DFT results

[HSE06] Zn2SnO4 (P4122), carriers: holes: smallest principal hole effective mass (HSE06) = 3.61 mₑ, largest eigenvalue of the HSE06 hole effective mass tensor = 5.19 mₑ, assured m*_DOS,h (HSE06) = 8.87 mₑ, p-type Fermi surface complexity factor calculated with the HSE06 hybrid functional = 7.9, assured p-type complexity factor at the HSE06 level = 3.9, smallest HSE06-calculated vertical energy distance from the hole band to the next band near the VB edge = 0.00 eV
[HSE06] Mg3TeO6 (R-3), carriers: holes: smallest principal hole effective mass (HSE06) = 5.68 mₑ, largest eigenvalue of the HSE06 hole effective mass tensor = 5.90 mₑ, assured m*_DOS,h (HSE06) = 8.77 mₑ, p-type Fermi surface complexity factor calculated with the HSE06 hybrid functional = 2.8, assured p-type complexity factor at the HSE06 level = 2.8, smallest HSE06-calculated vertical energy distance from the hole band to the next band near the VB edge = 0.12 eV
[HSE06] AgMg2GaS4 (I-42m, #121), carriers: holes: smallest principal hole effective mass (HSE06) = 2.20 mₑ, largest eigenvalue of the HSE06 hole effective mass tensor = 5.69 mₑ, assured m*_DOS,h (HSE06) = 4.00 mₑ, p-type Fermi surface complexity factor calculated with the HSE06 hybrid functional = 3.2, assured p-type complexity factor at the HSE06 level = 1.7, smallest HSE06-calculated vertical energy distance from the hole band to the next band near the VB edge = 0.07 eV
[HSE06] AgZn2O(BO3) (P21/c, #14), carriers: holes: smallest principal hole effective mass (HSE06) = 1.26 mₑ, largest eigenvalue of the HSE06 hole effective mass tensor = 7.30 mₑ, assured m*_DOS,h (HSE06) = 5.61 mₑ, p-type Fermi surface complexity factor calculated with the HSE06 hybrid functional = 3.9, assured p-type complexity factor at the HSE06 level = 3.2, smallest HSE06-calculated vertical energy distance from the hole band to the next band near the VB edge = 0.00 eV